Simulation summary

DFT-r2SCAN predicts that Be8 Li1 Lu1 Pt2 [R3m] has a shear modulus of 113 GPa and a Young's modulus of 268 GPa.
DFT-r2SCAN gives Ca1 N2 Sn2 [R$\bar{3}$m] a shear modulus of 20 GPa and a Young's modulus of 51 GPa.
DFT-r2SCAN predicts that B3 Cu2 Ti2 [Cmcm] has a shear modulus of 148 GPa and a Young's modulus of 358 GPa.
r2SCAN+rVV10 predicts that S4 Tl2 Zn3 [Ibam] has a shear modulus of 16 GPa and a Young's modulus of 43 GPa.
DFT-r2SCAN predicts that SnGe2Si3 [P-3m1] has a shear modulus of 51 GPa and a Young's modulus of 124 GPa.
r2SCAN+D4 gives S1 Si1 [Cmc2$_1$] a shear modulus of 21 GPa and a Young's modulus of 51 GPa.
r2SCAN+rVV10 gives Hf3O2S4 [C2/m] a shear modulus of 36 GPa and a Young's modulus of 95 GPa.
DFT-r2SCAN gives Mo2 O11 Ta2 [C2/m] a shear modulus of 50 GPa and a Young's modulus of 118 GPa.
DFT-r2SCAN gives Nb12Sn3Bi [Fm-3] a shear modulus of 40 GPa and a Young's modulus of 112 GPa.
DFT-r2SCAN gives ScNi4In [F-43m] a shear modulus of 70 GPa and a Young's modulus of 184 GPa.
DFT-r2SCAN predicts that Li2 N4 Zr3 [P6$_3$/mmc] has a shear modulus of 145 GPa and a Young's modulus of 345 GPa.
r2SCAN+U gives F4 Li1 O1 W1 [P4/n] a shear modulus of 19 GPa and a Young's modulus of 46 GPa.